Calculated properties

With GGA-PBE, we obtain for the (0001) surface of hcp Rh (P63/mmc) (19.5 Å film) (remark: doubtful: it includes the strain energy of another functional's geometry) a surface energy of 1.97 J/m². Calculations on TiBrCl (P4/nmm) with DFT-LDA yield a calculated band gap of 0.29 eV. Experimentally, MoSe2 (P63/mmc) has a band gap of 1.1 eV (2H, indirect, bulk). Calculations on 2H-MoSe2 with r²SCAN+D3(BJ) yield a calculated widest gap near the Fermi level of 0.977 eV and a calculated gap between filled and empty levels of 0.977 eV. As measured, bulk AlAs (F-43m) has a smallest direct gap of 3.1 eV (0 K, at zone centre). With HSE, we obtain for the (110) zinc-blende AlAs surface (F-43m) (4.1 Å thin film) a calculated smallest direct gap of 2.903 eV. Calculations on Ga12Te9SeS2 (P31m) with PET-MAD-S 1.6+D3(BJ) (machine-learned potential) yield a formation energy of -0.49 eV per atom. With PBE+U, we obtain for the (10-10) delafossite InCuO2 surface (R-3m) (5.8 Å thin film) a work function of 5.53 eV. Calculations on the (010) In3Al2As4Sb surface (Cm) (8.5 Å thin film) with optB88-vdW (remark: doubtful: it includes the strain energy of another functional's geometry) yield a surface energy of 0.64 J/m². Calculations on the (11-20) surface of MgAu2PbSn2 (R3m) (6.9 Å film) with GGA-PBEsol yield a surface energy of 0.71 J/m².